We ran r2SCAN on orthorhombic Hf₃Zr₂N₅ [Immm] and found that its DOS within ~0.4 eV of EF is 0.298 states/eV per atom.